Within r2SCAN + SOC + Boltzmann transport with a constant mean free path, D022 NbPd3 in I4/mmm (r2SCAN structure) (remark: not checked against measurements) is found to have a transverse ordinary magnetoresistance Δρ/ρ_0 (three-axis mean, B × mean free path = 100 T·nm) of 0.39 %, a transverse ordinary magnetoresistance Δρ/ρ_0 (three-axis mean, B × mean free path = 1000 T·nm) of 22 %, a longitudinal orbital magnetoresistance Δρ/ρ at Bℓ = 100 T nm, averaged over three axes of 0.19 % and a longitudinal orbital magnetoresistance Δρ/ρ at Bℓ = 1000 T nm, averaged over three axes of 12 %. Ti substituting for Si at the (112)[1-10] symmetric tilt grain boundary in C11b WSi2 (substituting for Si 2.8 Å from the boundary plane, one solute atom per 0.82 nm²) was studied in r2SCAN meta-GGA (remark: not checked against measurements), where its segregation energy relative to a substitutional site in bulk WSi2 (negative = favorable segregation) equals -0.57 eV. Within r2SCAN meta-GGA, the (102) symmetric tilt boundary about the [010] axis in rutile-phase SnO2 is found to have a minimum O-O distance of 2.57 Å, a smallest O-Sn interatomic separation of 1.96 Å and a minimum Sn-Sn distance of 2.90 Å. Within PBE0-D3(BJ)//ωB97X-D3(BJ), the gas-phase dissociation BMe3(PH3) → BMe3 + PH3 (remark: not checked against measurements) is found to have a bond dissociation energy (BDE) at 0 K of 0.16 eV. Within r2SCAN+rVV10, polar Pca2₁ orthorhombic HfO2 ((011) film at +3% biaxial strain, uniform polarization reversal with the polar and spacer layers swapping roles) is found to have an average displacement of the anions with respect to the cations of 0.496 Å and a path-averaged Z* per anion of -1.89 e. The reaction B-N + HF → B-F + H-N of one molecule with one B-N bond in amorphous SiBCN containing 8 atomic percent hydrogen (modeled as Si28B24N54C8H10) (at one 1.44 Å bond picked for a low transition state, with the attacked B bonded to 3 N, and the leaving N to 1 H, 1 B and 1 Si at angles of 116° and 118° to the bond) was studied in transition-state theory on r2SCAN+rVV10 (remark: not checked against measurements; the glass is a bond-switching model; this glass's gap and easiest reactions may be those of defects; the highest of 2 saddles; the attacked bond doesn't fully break; no tunnelling or back reaction), where its common logarithm of the rate constant in s⁻¹ at T = 400 °C, given a molecule neighboring the bond equals 8.7, its log10 of the rate in s⁻¹, normalized per bond, at the equilibrium gas loading for 1 bar and 400 °C equals 7.0, its common logarithm of the rate constant in s⁻¹ at T = 900 °C, given a molecule neighboring the bond equals 10.0 and its log10 of the rate in s⁻¹, normalized per bond, at the equilibrium gas loading for 1 bar and 900 °C equals 6.3. the gas-phase dissociation SnH2(tBu)⁺ → SnH2⁺ (as loosely held pieces) + tBu was studied in ωB97M-V//ωB97X-D3(BJ) (remark: not checked against measurements), where its energy of dissociation at 0 K equals 2.21 eV. A substitutional nitrogen impurity at the oxygen site (NO) in ferroelectric lithium tantalate in #161 was studied in r2SCAN with HSE06 band edges (remark: a further charge may be stable; this method missed its lab check), where its most positive stable charge equals 5 e and its lower end of the stable charge-state range equals -1 e. gas-phase CBr2I2 fragmenting into CBr2I and atomic iodine was studied in ωB97M-V//ωB97X-D3(BJ) (remark: not checked against measurements), where its bond dissociation energy (BDE) at 0 K equals 1.58 eV. Within PBEsol on r2SCAN geometries, interstitial ruthenium (Ru(i)) in NbC (niobium monocarbide) in #225 (remark: not checked against measurements; the ideal crystal is unstable in this method) is found to have a heat of solution of Ru from bulk ruthenium of 7.98 eV. the gas-phase dissociative ionization e⁻ + SiH2(PMe3) → SiH2⁺ + PMe3 + 2 e⁻ was studied in ωB97M-V//ωB97X-D3(BJ) (remark: not checked against measurements), where its thermochemical reaction threshold ΔE(0 K) equals 10.63 eV. the (110) face of face-centered cubic iridium with 0.5 monolayer of iridium adsorbed at random lattice positions (mean of 2 samples, 125 Å² surface cell) was studied in PBEsol + SOC + Boltzmann transport (remark: the same calculation in r2SCAN missed its lab check), where its diffuse scattering fraction 1 - p (0 for specular scattering) equals 0.787, its current-direction-averaged slope of film resistivity versus inverse thickness per surface, thick-film limit equals 5.78 μΩ cm nm, its excess resistivity × film thickness per surface, thick-film limit, for current flow along [1-10] equals 4.68 μΩ cm nm and its excess resistivity × film thickness per surface, thick-film limit, for current flow along [001] equals 6.88 μΩ cm nm. Within r2SCAN meta-GGA, a substitutional cobalt impurity at the aluminum site (CoAl) in Ni-Al compound Ni2Al3 in #164 (the 1a Al site) (remark: not checked against measurements) is found to have a formation energy relative to the most stable Co site in the extreme Ni-rich limit, where a native defect has zero formation energy of 1.66 eV, a formation energy relative to the most stable Co site in the extreme Al-rich limit, where a native defect has zero formation energy of 2.86 eV and a ΔE_f relative to the most stable Co site (midpoint chemical potentials) of 2.04 eV. Within RPBE//rev-vdW-DF2, the reaction CH2N* → CH2* + N* on Rh(111) is found to have an activation barrier relative to the adsorbed reactant of 1.55 eV. Within r2SCAN meta-GGA, an extra B atom in amorphous MoN (mean over cells, at the most stable site) (remark: a learned potential made the glass) is found to have a distance from B to the nearest host atom of 1.44 Å and a coordination number of B of 6.7. Within ωB97M-V//ωB97X-D3(BJ), the gas-phase electron-impact dissociative ionization e + InHF2 → InHF⁺ + F + 2e (remark: not checked against measurements) is found to have a thermochemical reaction threshold ΔE(0 K) of 12.44 eV. CdTe (cadmium telluride) in #216 (in shear on (111) along [11-2], other stresses relaxed) was studied in r2SCAN meta-GGA, where its volume strain ε_V under 1.4% applied shear strain equals 0.0 %, its volume strain ε_V under 3.5% applied shear strain equals 0.0 %, its volume strain ε_V under 7% applied shear strain equals -0.2 %, its volume strain ε_V under 10.5% applied shear strain equals -0.4 %, its volume strain ε_V under 14% applied shear strain equals -0.7 % and its volume strain ε_V under 17.5% applied shear strain equals -1.1 %. a neutral Ca atom interacting with a neutral W atom in vacuum (lowest electronic state found, head-on collision, by centre-of-mass energy) was studied in scalar-relativistic MP2 (remark: not checked against measurements), where its r_min(E = 300 eV) equals 0.840 Å and its r_min(E = 1000 eV) equals 0.611 Å. Within transition-state theory on r2SCAN+rVV10 (no better than guessing on published processes), the initial uptake of (cyclopentadienyl)trimethoxohafnium with no inhibitor on H-terminated Si(100)-(2×1) (one H per dimer atom) vs. a-SiO2 (4.1 OH/nm²) (precursor at 10 Pa) (remark: this method missed its lab check on sticking probabilities; first steps on ideal surfaces, not a film's selectivity; one patch of a glass that a learned potential made; the limits are for a further step that takes 1 s or no time; the slab has a lower form; this approach missed its lab check on selectivity) is found to have a lower limit of the log10 uptake rate ratio (H-terminated Si/SiO2) at 150 °C of -16.3, a lower limit of the log10 uptake rate ratio (H-terminated Si/SiO2) at 250 °C of -14.7, a lower limit of the log10 uptake rate ratio (H-terminated Si/SiO2) at 350 °C of -13.0, a log10 uptake rate ratio (H-terminated Si/SiO2, 150 °C, upper bound) of -10.7, a log10 uptake rate ratio (H-terminated Si/SiO2, 250 °C, upper bound) of -10.2 and a log10 uptake rate ratio (H-terminated Si/SiO2, 350 °C, upper bound) of -9.3. Within ωB97M(2)//PBE0-D3(BJ), the gas-phase reaction Rh(OAc)3 + H2 → RhH(OAc)2 + AcOH (remark: not checked against measurements; oxidative addition wasn't searched) is found to have a ΔH‡ (298 K), one step, relative to separated reactants of 76.0 kJ mol⁻¹. Within r2SCAN meta-GGA, an O atom (bonded to 3 In; to 4 In without the defect; 3.77 Å from the defect) at interstitial H (charge -1; as a hydroxyl; nearest metals In at 2.6 Å, In at 2.6 Å, In at 2.6 Å, In at 2.8 Å and In at 3.1 Å) in amorphous indium gallium oxide with an atomic In:Ga ratio of 3:1 (remark: not checked against measurements; a learned potential made the glass; it may ionize in a larger cell; metals trap two of the electrons, and in HSE06 such forms are almost never as stable as charge +1; includes a lasting rearrangement of the glass; without the cell's charged background, about 0.2 eV higher per unit of positive charge; with the core hole its sign may differ) is found to have an initial-state ΔBE(O 1s) vs. the O mean in the defect-free film of -0.01 eV and an O 1s binding energy shift without final-state effects, relative to the same atom in the absence of the defect of -0.42 eV. Within HSE06-D3(BJ)//r2SCAN+rVV10 with a ωB97M-V cluster correction, the etch step (*Si)(*SiF)2SiF + H2O(g) → (*Si)(*SiF)SiF(OH) + *SiHF (H2O breaking the Si-Si chain bond) on Si(110), with one F on each top Si atom (1.25 nm² cell) (remark: r2SCAN+rVV10 missed its lab check on barriers) is found to have an intrinsic activation barrier (referenced to the adsorbed reactants) of 3.15 eV, a transition-state energy relative to the separated reactants of 2.78 eV and a backward barrier of 2.99 eV. Within PBE0-D3(BJ)//ωB97X-D3(BJ), the gas-phase ion-pair dissociation e⁻ + IrBr4 → IrBr3⁺ + Br⁻ + e⁻ (remark: not checked against measurements; a ground state's spin is unsure) is found to have a thermochemical reaction threshold ΔE(0 K) of 7.67 eV. Within LAK on r2SCAN geometries, a Zn atom (bonded to 4 O; 1.79 Å from the defect) at an O vacancy (charge +2; the missing O was bonded to 1 In, 1 Ga and 2 Zn; nearest metals Zn at 1.8 Å, In at 2.3 Å, Zn at 2.5 Å, Zn at 3.0 Å and Ga at 3.1 Å) in a-InGaZnO (In:Ga:Zn = 1:1:2) (remark: such values missed their lab check; a learned potential made the glass; includes a lasting rearrangement of the glass) is found to have a ⁶⁷Zn quadrupole coupling constant (C_Q) of 36.7 MHz. Within HSE06 hybrid DFT, the Σ9 (111)/(-1-15)[1-10] asymmetric tilt grain boundary in diamond-cubic C (remark: not checked against measurements; the boundary was relaxed in a higher electronic state) is found to have a grain boundary formation energy of 3.506 J/m^2. Within r2SCAN meta-GGA, H interstitial in amorphous In-Ga-Zn-O (In:Ga:Zn = 2:3:1) (charge -1, as a hydroxyl whose O is bonded to Ga at 1.84 Å, In at 2.13 Å, with the next O 1.49 Å from H) (remark: a learned potential made the glass; this method's wavenumbers just missed their lab check) is found to have a harmonic O-H stretching frequency of 2515 cm-1, a bond length d(O-H) of 1.029 Å and a net atomic charge of H from Bader analysis of 0.62 e. gaseous IrH(acac)(cod)Cl (acac: acetylacetonate, cod: 1,5-cyclooctadiene) was studied in ωB97X-D3(BJ), where its dipole moment equals 5.02 D. I abstraction from adsorbed cyclo[C(CH2CH3)(SiI3)CHCHCHCH] giving adsorbed cyclo[C(CH2CH3)(SiI2)CHCHCHCH] and adsorbed I on Ru/Si-terminated CsCl-type RuSi(110) was studied in harmonic transition-state theory on optB88-vdW//rev-vdW-DF2 (remark: the same calculation in rev-vdW-DF2 missed its lab check on barriers), where its log10(k_f/s⁻¹) at 200 °C equals 8.9, its log10(k_f/s⁻¹) at 300 °C equals 9.5, its log10(k_f/s⁻¹) at 400 °C equals 10.0, its log10 of the site-normalized backward rate constant in s⁻¹ at unit coverages, 300 °C equals -7.8 and its log10 of the fraction of gas-phase collisions with the surface that lead to reaction at 300 °C equals 0.0. the gas-phase protolysis MoCl4 + N2H4 → Mo(NH2NH)Cl3 + HCl was studied in ωB97X-D3(BJ), where its ΔS‡(298 K, 1 bar) from separated reactants on the triplet surface equals -165.7 J/(mol K) and its zero-point vibrational energy (ZPVE) contribution to the enthalpy of activation from the isolated reactants on the triplet surface equals -4.7 kJ mol⁻¹. Within rev-vdW-DF2, pseudomorphic Os on W(110) (remark: the same calculation in r2SCAN+rVV10 missed its lab check on wetting; a layer relaxed to another structure in this method) is found to have an overlayer-to-subsurface energy difference per atom, E_sub − E_surf, for the first ML capped by one substrate layer of 0.53 eV. Within rev-vdW-DF2 on r2SCAN+rVV10 geometries, the reaction Si-O + NH3 → Si-NH2 + H-O of one molecule with one Si-O bond in PSG with a cation fraction P/(P + Si) of 1/9 (model Si32P4O74) (at one 1.63 Å bond picked for a low transition state and for a low product, with the attacked Si bonded to 4 O, and the leaving O to 1 P and 1 Si at an angle of 155° to the bond) (remark: barely checked against measurements; the glass is a bond-switching model; probably about 0.2 eV too low, to judge by coupled cluster on molecules; a higher saddle may lie on the way) is found to have a saddle-point energy (isolated molecule + pristine glass taken as zero) of 0.43 eV and a barrier to reaction from the molecule's energetically most favourable state beside the bond of 1.09 eV. Mn on La's site in hexagonal La2O3 in P-3m1 (net spin 2 μB at charge +2 and 3 μB at charge +1) was studied in HISS (remark: one charge is never the lowest (negative U); the carrier changes its orbital on the way; from an extrapolated curve; such barriers missed their lab check, and real ones can be far lower), where its ΔE_b for electron capture, q = +2 (classical, from potential energy curves along the configuration coordinate) equals 1.04 eV.